Ga4BP5 in R3m by r2SCAN → theoretical minimum direct band gap 0.947 eV
(100) Pb3Sn2SeTe4 surface in Imm2, thickness t = 4.5 Å by HISS → theoretical band gap 1.48 eV
PtZn7 in Fm-3m, Au substituting for Pt, 1 in 4 by WC → electronic density of states near the Fermi level (within about 0.4 eV) 0.283 states/eV per atom
Cd4HgS4Se in P1, Sb substituting for S (site 4 of 4), 1 in 16 by PBEsol → ΔE_sub 2.05 eV
(100) Sc2NiIn2Sn4 surface in Cmmm, thickness t = 6.3 Å by LDA → work function φ 4.11 eV
Ta2VC2 in R-3m by HISS+SOC → theoretical band gap 0.00 eV
Hf2TiN3 in P21/m, Zr incorporated on the Hf sublattice (Zr(Hf)) (site 1 of 2), 12.5% Zr doping by r2SCAN → a-axis lattice constant 5.449 Å, b 3.152 Å, lattice constant c 7.694 Å, mean distance between the dopant and its 6 nearest neighbours 2.271 Å, relative variation of the volume per atom 0.312 %
Nb2Ni2GeSi in Pmc21 by r²SCAN+rVV10 → theoretical band gap 0.00 eV